DFT results

[r²SCAN] A-type La2O3, Na substituting for La (NaLa) (remark: this charge state isn't settled): Bader charge on Na for defect charge state q = +1 = 0.87 e
[r2SCAN+rVV10] tungstenite (WS2) in P63/mmc, hexagonal, interstitial Na (Na_i): Bader charge on Na for defect charge state q = +1 = 0.84 e